First-principles data

r2SCAN predicts that AsLaP4 (P2_1/m, monoclinic) (T/K = 300) has an a-axis phonon thermal conductivity κph of 3.0 W/mK, a lattice thermal conductivity along the b axis of 5.5 W/mK and a phonon thermal conductivity parallel to c of 4.5 W/mK.